| crystal | space group | case | theory | atomic volume [Å3/atom] |
|---|---|---|---|---|
| ordered Mg<sub>0.5</sub>Zn<sub>0.5</sub>S | P1 | P1 site ordering | DFT (PBEsol) | 20.8 |
| Bi<sub>3</sub>Cu<sub>2</sub>PSi<sub>2</sub> | C2 | - | PET-MAD-S 1.6 (machine-learned potential) | 25.2 |